Calculated properties

When the reaction SiCl2(g) + Cl* → SiCl3* (insertion in a surface bond) at a surface Si atom on strained Si(001)-2x1:Cl (−3.0% in-plane, negative for compression) (surface cell area 2.22 nm²) is calculated with transition-state theory on r2SCAN+rVV10 (remark: not checked against measurements), the log10 of the reaction rate per free site in s⁻¹ from the gas at 1 Torr and 400 °C is -0.5, the log10 of the reaction rate per free site in s⁻¹ from the gas at 1 Torr and 600 °C is -0.1, the log10 of the reaction rate per free site in s⁻¹ from the gas at 1 Torr and 800 °C is 0.2, the log10 of the reaction rate per free site in s⁻¹ from the gas at 1 Torr and 1000 °C is 0.5, the log10 k_ads→TS (k in s⁻¹) at 400 °C is 8.4 and the log10 k_ads→TS (k in s⁻¹) at 600 °C is 9.0.